| Compound | Symmetry | Functional | Sizes of spin moments (with spin-orbit coupling, Mn) [μB] |
|---|---|---|---|
| Sc3MnAl3Sn2 | P-62m, No. 189 | r²SCAN | 3.05 |